tetragonal tantalum phosphide (I4_1md, tetragonal), suspended 0.78 nm diameter [100]-oriented nanowire, modeled as a periodic Ta5P5 cell of 10 atoms / RPBE on rescaled r2SCAN geometries (remark: not checked against measurements) / excess energy with respect to bulk at 0 K 0.942 eV/atom / excess energy per unit nominal surface area at 0 K 1.83 J/m^2
α-quartz silica, interstitial F neighboring a N substitutional on O, charge +1, spin 1/2, about C1 symmetry, nucleus: Si with 3 O at 1.58 Å and 1 N at 1.84 Å, 1.84 Å from the atom with the most spin / PBEsol on HSE06 geometries / spin-up minus spin-down electron count in the atom's Voronoi cell -0.004 electrons
an isolated pair of neutral Ni and Ba atoms, lowest electronic state found, classical scattering by the repulsive part of the potential, by centre-of-mass energy / scalar-relativistic r2SCAN (remark: not checked against measurements) / transport cross section at 100 eV 4.16 Å² / transport cross section at 300 eV 2.73 Å² / transport cross section at 1000 eV 1.56 Å² / transport cross section at 3000 eV 0.830 Å²
Al(dmap)(CH3)2 adsorbed on Al-terminated θ-CuAl2(001), dmap: 1-dimethylamino-2-propoxide / detailed balance with unit sticking on optB88-vdW//rev-vdW-DF2 (remark: the same calculation in rev-vdW-DF2 missed its lab check on binding energies) / log10 of the desorption rate constant in s⁻¹ at 200 °C 0.6 / log10 of the desorption rate constant in s⁻¹ at 300 °C 3.7 / log10 of the desorption rate constant in s⁻¹ at 400 °C 5.8
tetragonal (P42/nmc) Hf0.5Zr0.5O2:Yb with Yb at a cation-site fraction of 12.5% and compensating V_O at an O-site fraction of 3.12%, 0 GPa, Hf14Zr14Yb4O62 quasirandom supercell, single configuration / HSE06 (remark: not checked against measurements; the tetragonal cell is distorted, and is tetragonal only on average; 4f levels left out) / calculated bandgap energy (counting any defect levels) 5.6 eV
Si in place of Hf at the 180° domain wall on (100) in polar orthorhombic (Pca21) HfO2, with the tetragonal pattern kept and the polar layers in register, charge 0, defect at (0, 0, 0) of the non-polar parent's cell, one defect per 51 Å² of wall, wall moving with oxygen staying in its cation tetrahedron / PBEsol on r2SCAN+rVV10 geometries (remark: not checked against measurements; the fixed cell favours places midway through a step; depends on the cell's width) / highest overall energy barrier for domain-wall motion past the defect in the easier direction 0.880 eV / overall activation energy for the domain wall to cross the defect, harder direction 0.887 eV
wurtzite AlN alloyed with Ga at 16.7% of the cation sites, 0 GPa, Al40Ga8N48 quasirandom supercell, single configuration / r2SCAN (remark: the same calculation in HSE06 missed its lab check) / calculated bandgap energy (counting any defect levels) 4.4 eV
amorphous InGaO_x (In/Ga = 1/5), Ga atom (bonded to 4 O at 1.81 to 1.88 Å) (the lower in coupling of 2 such), no defects, quench #2 / r2SCAN (remark: such values missed their lab check; a learned potential made the glass) / ⁷¹Ga quadrupole coupling constant (C_Q) -18.2 MHz / EFG asymmetry parameter η 0.07
bare (110)-oriented molybdenum surface, surface Mo atom (bonded to 10 Mo, and to O and Mo of the adsorbate; level with the adsorbate-free surface's top heavy atom) beside reacted MoOCl4 (split into ClMoO (on Mo) and 3 × Cl (on Mo)), coverage 0.89 × 10¹⁴ cm⁻² / r2SCAN+rVV10 (remark: other products may be lower) / lower end of the Mo–Mo bond-length range 2.63 Å / longest Mo–Mo bond 3.21 Å / length of the Mo-O bond to the adsorbed species 2.13 Å / d(Mo_surf–Mo_ads) 2.37 Å
aqueous conversion of [Cu(C2H2N3)(H2O)5]⁺ (octahedral, doublet, ligand bound by 1 ring N) to [Cu(C2H2N3)(H2O)4]⁺ (square pyramidal, doublet, ligand bound by 1 ring N), balanced by liquid water; ligand, in any protonation state: 1,2,4-triazole / LC-ωPBE-D3(BJ)/SMD//B3LYP-D4 with no outer waters (remark: not checked against measurements) / ΔG° at 25 °C -4.0 kJ/mol
amorphous In-Ga-Zn oxide (In:Ga:Zn = 4:2:3), O atom (of those within 4 Å) whose 1s level changes most at an O vacancy holding one H (charge +1) / HSE06 on r2SCAN geometries (remark: such values missed their lab check; a learned potential made the glass; some sites include a lasting rearrangement of the glass) / absolute value of C_Q(¹⁷O), averaged over 18 sites 3.57 MHz / smallest magnitude of C_Q = e²qQ/h for ¹⁷O among 18 sites 1.75 MHz / greatest magnitude of C_Q = e²qQ/h for ¹⁷O among 18 sites 6.68 MHz / 1σ spread in the magnitude of C_Q(¹⁷O) across 18 sites 1.57 MHz
gas-phase ion-pair formation e⁻ + SiF2(OiPr) → SiF2⁻ + OiPr⁺ (rearranged) + e⁻ / PBE0-D3(BJ)//ωB97X-D3(BJ) (remark: not checked against measurements) / Eth (thermochemical, 0 K) 8.13 eV
HNMe2 adsorbed on a free monolayer of WS2, adsorbed without dissociation, 0.72/nm² / r2SCAN+rVV10 (remark: not checked against measurements) / adsorption energy (negative if bound) -0.38 eV
NH2/NH-terminated β-Si3N4(0001) (6.0 NH2 nm⁻², 6.0 NH nm⁻²), band of the bend of NH bonded to two Si (mixed with the antisymmetric Si-N stretch of NH bonded to two Si; the higher in wavenumber of 2 such; one mode per cell) at the reacting site after the step N-H* + MoCl5 → N-MoCl4* + HCl, lateral cell size 1.5 nm² / rev-vdW-DF2 (remark: not checked against measurements; the product may have lower forms) / integrated IR absorption intensity per cell, polarised along the surface normal 18 km/mol
Si32C16O48H32 supercell representing OSG (SiCOH) with one CH2 bridge per three oxygen bridges, one Xe atom, at the minimum-energy site of one simulation cell, centre 3.44 Å from the closest atom of the guest-free glass, closest contact Xe···H = 3.44 Å / rev-vdW-DF2 on r2SCAN+rVV10 geometries (remark: not checked against measurements; the glass is a bond-switching model) / E_sol (vs. free gas, < 0 if bound) -0.40 eV
wet-etch step in which liquid water breaks the SiHF-Si bond on a Si(100)-like edge of the H-capped Si10 cage, neat H₂O, associative path, 3 added explicit H₂O / PBE0-D3(BJ)/SMD//B3LYP-D4 (remark: this method missed its lab check) / ΔG of the product complex vs. separated reactants (25 °C) -40.8 kJ/mol
hexagonal Al3Y (P6_3/mmc, hexagonal), jump of one matrix aluminum atom into an adjacent vacant aluminum site, 2.78 Å hop along (0.14, -0.14, 0.5) in fractional coordinates / r2SCAN (remark: not checked against measurements) / migration barrier 0.90 eV
monoclinic (P21/c) ZrO2 with Ca on 3.12% of the cation sites and compensating vacancies on 1.56% of the O sites, clamped to the polar phase's (111) plane at +3% biaxial strain, in its own lowest orientation, one quasi-random Zr31CaO63 cell / r2SCAN (remark: not checked against measurements) / tr(ε^S)/3 (static, relative) 21.6 / static ε^S33 in the film frame, long axis at ~55° and twofold axis at ~55° to the film normal, normal within the obtuse monoclinic angle 22.0 / direction-averaged optical permittivity 4.90 / smallest principal static relative permittivity, strain-clamped 17.7 / intermediate principal static dielectric constant at constant strain 22.8 / maximum principal value of the clamped static dielectric tensor (constant strain) 24.4
cuprite cuprous oxide, Ti substitutional on Cu / HSE06 (remark: this method missed its lab check on levels) / E_ZPL (electron capture, initial charge +2) 1.56 eV / Franck–Condon relaxation energy on electron trapping by the +2 charge state 0.34 eV / mean phonon energy ħω for electron capture at q = +2 47 meV / classical activation energy for non-radiative electron capture by a centre of charge +2 1.09 eV / PL band maximum ħω_max for radiative capture of a CBM electron in charge state +2 1.22 eV / spectral width of the emission at T = 300 K (e⁻ capture, initial q = +2) 0.35 eV
gaseous AsH3, name: arsine / ωB97M-V//ωB97X-D3(BJ) / first vertical ionization energy 10.41 eV / adiabatic ionization potential 9.71 eV
Si dangling bond (two Si and one O back bonds) near the interface of HfO2 on Si(001) with a SiO2 interlayer, 0.5 Å into the Si from interface 4, the lower (001) face of Si against SiO2, total charge 0, reaction: Si• + H2 → Si-H + H / HISS + transition-state theory with a kT/h prefactor (remark: one path at one site in one model; the released atom ends up bonded, not free; the same calculation in HSE06 missed its lab check) / log10 kf (kf in s⁻¹, ZPE-corrected) at 125 °C 2.0 / log10 kf (kf in s⁻¹, ZPE-corrected) at 400 °C 6.7
N on O's site with added F near the interface of amorphous Al2O3 on amorphous InGaZnO4, 2.5 Å into the amorphous InGaZnO4 from interface 1 / HISS (remark: one site in one model; includes a wider rearrangement of the stack; an unsure charge correction; not checked against measurements) / binding energy of F relative to a free F atom (positive if bound), charge state -1 before and after binding 3.30 eV / binding energy of F relative to a free F atom (positive if bound), Fermi level at the CBM of amorphous InGaZnO4 4.76 eV
amorphous phase of In-Ga-Zn-O with 3:1:2 cation stoichiometry, O atom (bonded to 4 In; 3.58 Å from the defect) at interstitial H (charge -1; as a hydroxyl; nearest metals Zn at 2.3 Å, Zn at 2.5 Å, In at 2.6 Å, In at 2.6 Å and In at 2.9 Å) / HSE06 on r2SCAN geometries (remark: such values missed their lab check; a learned potential made the glass; it may ionize in a larger cell; metals trap two of the electrons, and in HSE06 such forms are almost never as stable as charge +1) / C_Q(¹⁷O) 2.93 MHz
amorphous Al2O3 with 7.2 OH/nm², MoO2Cl2 adsorbed on a full inhibitor layer of isopropanol (bound by iPrOH + OH* → C3H7O* + H2O; 3.6 per nm²), less one molecule per cell,, lateral cell area: 1.11 nm² / optB88-vdW//r2SCAN+rVV10 (remark: not checked against measurements; one patch of a glass that a learned potential made; the slab has a lower form) / E_ads of the molecule (negative = bound) -1.25 eV
reaction Si2* → 2 Si* on Al-terminated γ-TiAl(110) / optB88-vdW//rev-vdW-DF2 (remark: not checked against measurements) / energy change of the surface reaction, each species adsorbed on its own 0.50 eV
one adsorbed Cu atom at a B-type step (triangular microfacet) of Cu(111) with an alternating Cu–In step edge / transition-state theory on PBEsol with r2SCAN+rVV10's prefactor (remark: the same calculation in r2SCAN+rVV10 missed its lab check on barriers; the adatom is metastable, as it's lower once it enters or rearranges the surface; the added element's arrangement is assumed) / ledge-diffusion hop rate per path along the step bottom at 25 °C 850000 s⁻¹ / ledge-diffusion hop rate per path along the step bottom at 100 °C 1.7e+07 s⁻¹ / ledge-diffusion hop rate per path along the step bottom at 250 °C 5.4e+08 s⁻¹ / ledge-diffusion hop rate per path along the step bottom at 400 °C 3.7e+09 s⁻¹
Au (Fm-3m), interstitial H, most stable site, H taken from H2 gas / r2SCAN+rVV10 on rescaled r2SCAN geometries / energy of solution ΔE_sol (ZPE not included) 0.90 eV / heat of solution with the ZPE correction calculated in r2SCAN 0.89 eV
a regular Si-Si bond near the interface of SiO2 on Si0.75Ge0.25(001) strained to Si, 1.6 Å into the Si0.75Ge0.25 from interface 1, total charge 0, reaction: Si-Si + HCl → Si-Cl + H-Si / RPBE (remark: one path at one site in one model; more than one step, with one saddle converged; not checked against measurements) / ETS − EIS 1.37 eV / activation energy of the reverse reaction 0.78 eV
AlClI2(ads) → AlClI(ads) + I(ads) on Al-terminated Al3Ta(110) / RPBE//rev-vdW-DF2 / forward barrier Ea,fwd, referenced to the adsorbed reactant 0.30 eV / apparent activation energy relative to the gas-phase reactant -1.25 eV
interstitial hydrogen near the interface between amorphous HfO2 and the underlying amorphous In3GaZn2O8, d = 6.3 Å from interface 1 into a-In3GaZn2O8, bonding: 1 O (q = +1), 2 In (q = -1) / r2SCAN (remark: one site in one model; a metastable level in HSE06; the glass itself may hold the carrier; its depth differs with its charge; the same calculation in HSE06 missed its lab check) / defect level (0/-1) above EV of a-In3GaZn2O8 0.64 eV
cubic titanium carbide (Fm-3m, cubic), randomly distributed N_C substitutional defects, 5.8 defects per 100 lattice sites, i.e. 12% of the C sublattice / r2SCAN on PBEsol geometries / approximate relative contribution of titanium to the PDOS at EF 74 % / approximate relative contribution of carbon to the PDOS at EF 24 % / approximate relative contribution of nitrogen to the PDOS at EF 3 %
gas-phase reaction AlCl2(NEtMe) → AlCl2(NHMe) + C2H4 / PBE0-D3(BJ) / transition-state imaginary wavenumber (magnitude) 1345 cm^-1 / breaking C-H bond length in the transition state 1.639 Å / breaking N-C bond length in the transition state 1.537 Å / internuclear distance of the partially formed N-H bond in the activated complex 1.183 Å